Computed values

When the recoil ejection of MoBr from the surface of initially clean Mo(110) with 4.8 Br atoms added per nm² (MoBr kicked as a unit along the outward surface normal, shared ligands included, bound by 10 Mo-Mo and 2 Br-Mo bonds, Mo 2.13 Å below the topmost atom, 0.84 nm² supercell, T = 0 K, one 9.63 eV recoil trajectory) is calculated with r²SCAN molecular dynamics, the kinetic energy of the MoBr along the normal (at 16.52 fs) is 8.45 eV, the kinetic energy of the MoBr along the normal (at 34.82 fs) is 6.76 eV, the kinetic energy of the MoBr along the normal (at 55.21 fs) is 5.22 eV, the kinetic energy of the MoBr along the normal (at 74.14 fs) is 4.14 eV, the kinetic energy of the MoBr along the normal (at 103.08 fs) is 2.84 eV and the kinetic energy of the MoBr along the normal (at 132.84 fs) is 1.88 eV.